DFT results

Formula & System & Theory & Remark & Core-level Ti 2p3/2 binding energy (from the vacuum level of the adsorbate-free surface, calibrated to one measured line) [eV] \\
\hline
hydroxylated anatase TiO$_{2}$(001) surface (4.7 terminal OH/nm²) & surface Ti atom (bonded to 5 O, and to N of the adsorbate; 1.5 Å below the adsorbate-free surface's top heavy atom) beside intact adsorbed pyridine, 0.78 nm⁻² coverage & r²SCAN ΔSCF on r²SCAN+rVV10 geometries & the real surface's full reconstruction is left out; its calibration, in a metal, may not carry over; less sure for a transition metal in a compound & 463.42 \\